AgBe₂InTe₄ [I4̄, No. 82] by r2SCAN → r2SCAN electronic dielectric constant 8.26
Hf₃SiO₈ [Cm, No. 8] by r2SCAN → r2SCAN electronic dielectric constant 4.35
CaZnTi₂O₆ [R3, No. 146] by r2SCAN → r2SCAN electronic dielectric constant 5.32
chalcopyrite copper aluminum ditelluride by r2SCAN → r2SCAN electronic dielectric constant 8.59